Calculated properties

According to harmonic transition-state theory on rev-vdW-DF2, the reaction Al(CH2CHCH2)Cl* → Al(CH2CHCH2)* + Cl* on Al/Ni-terminated NiAl(110) (remark: this method missed its lab check on barriers) has a log10 of the forward rate constant in s⁻¹ at 200 °C of 5.9, a log10 of the forward rate constant in s⁻¹ at 300 °C of 7.1, a log10 of the forward rate constant in s⁻¹ at 400 °C of 8.0 and a log10 of the backward rate constant in site⁻¹ s⁻¹ at 300 °C and unit coverages of 11.4.